First-principles data

r²SCAN+rVV10 gives Rb2PtS5 (space group P21/m) a ρ of 4.17 g/cm^3, an energy relative to competing phases of 68 meV/atom and an E$_{coh}$ per atom of 3.61 eV/atom.
r2SCAN meta-GGA predicts that Ba3Ta3O6(BO3)2 (space group P-62m) has a formation enthalpy of -3.0 eV/atom.
HSE06 hybrid DFT gives LiFeO2 (space group I-42d) a V/N of 11 Å^3/atom.
DFT (PBE) predicts that LiTa3B6 (space group P-1) has a ρ of 10.34 g/cm^3, an E$_{coh}$ per atom of 6.95 eV/atom and an electronic density of states at the Fermi level N(E$_F$) of 0.20 per eV per atom.
LDA against the same mixture predicts that K4TeI2 (space group P4122) (compare: mixture) has a ΔE$_{LDA}$ vs. competing-phase mixture of 110 meV/atom.
r²SCAN+U gives W$_3$Mg$_2$Gd$_2$O$_{14}$ (space group C2, monoclinic) (remark: the magnetic order is undecided) a magnetization M of 0.7 μB/atom.
r2SCAN meta-GGA predicts that GdN2Ti (space group R-3m) has a ρ of 8.08 g/cm^3, an energy relative to competing phases of 126 meV/atom, an E$_{coh}$ per atom of 6.31 eV/atom and an electronic density of states at the Fermi level N(E$_F$) of 0.32 per eV per atom.
r2SCAN meta-GGA predicts that FeMnMgAs$_2$ (space group P$\bar{4}$m2, tetragonal) (remark: the magnetic order is undecided) has a maximum local moment m$_{max}$ of 3.86 μB, a magnetization of 0.11 T and an energetic preference for ferromagnetism over the lowest-lying alternative ordering of -277 meV per magnetic atom.
r2SCAN meta-GGA predicts that Zr2As (space group P4/nmm) has a formation enthalpy of -1.0 eV/atom.
r2SCAN meta-GGA predicts that Li5CSe2 (space group C2/m) has a formation enthalpy of -1.1 eV/atom.
HSE06 hybrid DFT predicts that PaRbSe$_3$ (space group I4/mcm, tetragonal) has a calculated smallest direct band-gap energy E$_g$,dir of 1.73 eV.
r²SCAN+U predicts that Cs2CrVCl6 (space group P42/mcm) has a spin polarisation of the current along its most favourable direction of 0.0 %, a largest altermagnetic band splitting of 0.00 eV, an average altermagnetic spin splitting of 0.000 eV and an energy of the lowest non-altermagnetic order relative to the lowest altermagnetic order of -5.3 meV per magnetic atom.
HSE06 hybrid DFT predicts that HgSe (space group I4) has a calculated band gap of 2.5 eV. In the lab, HgSe (F-43m) shows a band gap of 0.0 eV (zero-gap material).
r2SCAN meta-GGA gives IrCoP (space group Pnma, orthorhombic) a formation enthalpy of -0.3 eV/atom.
HSE06 hybrid DFT gives Lu$_2$CCl$_2$ (space group P$\bar{3}$m1, trigonal) a magnetization M of 0.0 μB/atom.
r2SCAN meta-GGA gives Ga$_2$Rh$_5$As (space group Pbam, orthorhombic) a calculated band gap of 0.0 eV.